Q: What does r2SCAN-L give for Ni6SnSb (P-6m2) (1/1 superlattice)?
A: The mean density of states in a window of roughly ±0.4 eV centred on EF is 0.783 states/eV per atom.

Q: What does r2SCAN give for linzhiite (FeSi2)?
A: The mean density of states in a window of roughly ±0.4 eV centred on EF is 0.384 states/eV per atom.

Q: What does r2SCAN+SOC give for V2B3 (Cmcm)?
A: The mean density of states in a window of roughly ±0.4 eV centred on EF is 0.379 states/eV per atom.

Q: What does HSE06 give for HfSb2 (P4/nmm)?
A: The mean density of states in a window of roughly ±0.4 eV centred on EF is 0.290 states/eV per atom.

Q: What does GFN1-xTB (tight binding) give for AgCu2I4 (P-42m)?
A: The mean density of states in a window of roughly ±0.4 eV centred on EF is 1.523 states/eV per atom.

Task: estimate the BLYP result for Y2GaSn2 (Immm).
Answer: mean density of states in a window of roughly ±0.4 eV centred on EF 0.555 states/eV per atom

Task: estimate the r2SCAN result for Y2AuPb (P2_1/m).
Answer: mean density of states in a window of roughly ±0.4 eV centred on EF 0.714 states/eV per atom

Task: estimate the MS-PBEl result for Co6AlGa (P4/nmm) (2/2 superlattice) (remark: doubtful: the run may have ended in a false, metastable or unconverged electronic or spin state).
Answer: mean density of states in a window of roughly ±0.4 eV centred on EF 0.683 states/eV per atom, spin polarization around the Fermi energy -49.08 % and maximum local spin moment 1.759 μB

Task: estimate the r2SCAN-L result for Hf2Ni3CuGa2 (P3m1).
Answer: mean density of states in a window of roughly ±0.4 eV centred on EF 0.485 states/eV per atom

Q: What does LDA give for Nb2Fe (I4/mcm)?
A: The mean density of states in a window of roughly ±0.4 eV centred on EF is 1.185 states/eV per atom.

Task: estimate the MGGAC result for TiSe2 (R-3m).
Answer: mean density of states in a window of roughly ±0.4 eV centred on EF 0.228 states/eV per atom

Q: What does MN12-SX give for Y2Pt2NiPdIn2 (P3m1) (1/1 superlattice)?
A: The mean density of states in a window of roughly ±0.4 eV centred on EF is 0.454 states/eV per atom.

Q: What does TM give for Zr2Mn2Co2SnPb (P-4m2) (1 + 1 superlattice) (remark: not the ground state)?
A: The mean density of states in a window of roughly ±0.4 eV centred on EF is 0.971 states/eV per atom, the spin polarization around the Fermi energy is -57.27 % and the maximum local spin moment is 3.067 μB.

Task: estimate the r2SCAN result for CsRbCd2Sb2 (P4mm).
Answer: mean density of states in a window of roughly ±0.4 eV centred on EF 0.111 states/eV per atom, shear modulus (VRH average) 9.95 GPa, E_Hill 25.47 GPa, stiffness matrix element C11 42.89 GPa, stiffness matrix element C12 10.70 GPa and stiffness matrix element C13 11.75 GPa

Q: What does r2SCAN-L give for YNi2Ge2 (P4/nmm)?
A: The mean density of states in a window of roughly ±0.4 eV centred on EF is 0.546 states/eV per atom.

Task: estimate the r2SCAN result for YGaGe (P2/m) (1/1 superlattice).
Answer: mean density of states in a window of roughly ±0.4 eV centred on EF 0.331 states/eV per atom

Q: What does PBEsol give for Ta3Nb3GaPt (R-3) (2/2 superlattice)?
A: The mean density of states in a window of roughly ±0.4 eV centred on EF is 1.096 states/eV per atom.

Task: estimate the SCAN+rVV10 result for Ag2AlInSe4 (Pm) (1/1 superlattice).
Answer: mean density of states in a window of roughly ±0.4 eV centred on EF 0.054 states/eV per atom

Q: What does r2SCAN give for V2SiGeO4 (R-3m) (1/1 superlattice)?
A: The mean density of states in a window of roughly ±0.4 eV centred on EF is 0.593 states/eV per atom.

Task: estimate the r2SCAN result for Zn2VSe4 (I-4).
Answer: mean density of states in a window of roughly ±0.4 eV centred on EF 0.261 states/eV per atom, spin polarization around the Fermi energy 99.68 % and maximum local spin moment 1.249 μB

Task: estimate the r2SCAN result for Fe2CoAl4 (I4/mmm) (remark: doubtful: the average over energy may be far from the value at the Fermi level itself, and can even change the other way).
Answer: mean density of states in a window of roughly ±0.4 eV centred on EF 0.687 states/eV per atom

Task: estimate the r2SCAN result for W2C3 (Cmcm).
Answer: mean density of states in a window of roughly ±0.4 eV centred on EF 0.318 states/eV per atom

Task: estimate the HSE06 result for HfZrTiAlN (Amm2) (1/1 superlattice).
Answer: mean density of states in a window of roughly ±0.4 eV centred on EF 0.387 states/eV per atom

Q: What does HSE06 give for Pt2Al (I4/mmm)?
A: The mean density of states in a window of roughly ±0.4 eV centred on EF is 0.285 states/eV per atom, the shear modulus (VRH average) is 58.65 GPa, the E_Hill is 161.4 GPa, the stiffness matrix element C11 is 312.9 GPa, the stiffness matrix element C12 is 128.6 GPa and the stiffness matrix element C13 is 203.1 GPa.